Simulation summary

Task: estimate the r2SCAN+rVV10 result for the ligand transfer F* + AlF(CH3)2 → CH3* + AlF2(CH3), which hands CH3 to a top Zn atom (originally bonded to 4 F and 1 O) on F-terminated wurtzite ZnO(10-10) with 11.9 F/nm² (lateral cell area of 1.34 nm²) (remark: the surface is metastable, as it has a lower form).
Answer: Bader atomic charge of the reacting zinc atom in the transition-state structure 1.32 e, Bader atomic charge of the reacting fluorine atom in the transition-state structure -0.89 e, Bader atomic charge of the reacting aluminum atom in the transition-state structure 2.51 e and Bader atomic charge of the reacting carbon atom in the transition-state structure -0.57 e